DFT results

gas-phase reaction Si(NHiPr)(OMe)3 → Si(NH2)(OMe)3 + propene / transition-state theory on ωB97M-V//PBE0-D3(BJ) (remark: not checked against measurements) / log10 of the high-pressure-limit rate constant in s⁻¹ at 200 °C: -20.3 / log10 of the high-pressure-limit rate constant in s⁻¹ at 300 °C: -14.5 / log10 of the high-pressure-limit rate constant in s⁻¹ at 400 °C: -10.3
carbon-doped GaAs (F-43m) with a dopant concentration of 3.4×10²⁰ atoms/cm³ (1.56% of the gallium replaced), neutral dopants in a periodic supercell, undoped r2SCAN lattice parameters, without SOC / LAK on r2SCAN geometries (remark: not checked against measurements; one dopant per cell can't show mixed charge states) / number of mobile carriers per dopant in the bands of the host: 0.00
aqueous conversion of [RuF2(OH)3(H2O)]⁻ (octahedral, triplet) to [RuF2(OH)3]⁻ (trigonal bipyramidal, singlet), stoichiometry completed with H₂O(l) / ωB97M-V/SMD//B3LYP-D4 with no outer waters (remark: not checked against measurements) / change in standard Gibbs free energy at 25 °C: 16.8 kJ/mol
bare Si(100) in the p(2×2) buckled-dimer reconstruction, C atom (in C5O5W; bonded to O and W; one of 5 alike) of reacted W(CO)6 (split into C5O5W (on Si) and CO (on Si)), adsorbate coverage of 0.85 per nm² / r2SCAN+rVV10 (remark: other products may be lower) / C–O bond length: 1.15 angstrom / C–W bond length: 2.04 angstrom / vertical offset Δz from the highest non-H atom of the pre-adsorption surface: 2.0 angstrom